Crystal & Symmetry & System & Functional & Surface energy [J/m2] \\
\hline
Zr25O30SeS19 & C2 & (010)-oriented surface & r2SCAN & 0.44 \\
Zr3Ni & Cmcm & (001)-oriented surface, without spin polarization & r2SCAN & 1.99 \\